First-principles data

crystal & space group & system & method & remark & work function [eV] \\
\hline
RhIrTi2 & Cmcm & (001) facet, slab thickness = 4.3 Å & DFT-HSE06 & - & 4.22 \\
V2Ti2C3 & C2/m & (010) facet, slab thickness = 7.5 Å & DFT-PBEsol & - & 3.47 \\
AlZn2Y3Mg3 & P-62m & (10-10) facet, slab thickness = 13.1 Å & DFT-HSE06 & - & 3.13 \\
PtSc & - & film with its surfaces parallel to the (110) planes, approx. thickness 14 Å, Ni instead of the outermost Pt & DFT-PBEsol & - & 3.49 \\
AgPd2Mg7 & P3m1 & (11-20) facet, slab thickness = 9.2 Å & DFT-r2SCAN & - & 3.60 \\
Cu5CoTi6 & Cmm2 & (010) facet, slab thickness = 19.4 Å & DFT (LDA) & - & 4.45 \\
Cu2PdHf2 & P4/mbm & (100) facet, slab thickness = 13.6 Å & DFT-PBEsol & - & 3.81 \\
Pd4Cr & I4/m & (110) facet, slab thickness = 12.9 Å & HISS & not the ground state & 4.83 \\